DFT results

Formula  Method  Remark  Total spin moment, charge state -1 [μ_B]
Ga adatom on a freestanding 2H-WSe2 monolayer  HSE06 hybrid DFT  the spin is unsure; such sites, shapes and spins missed their lab check  0.0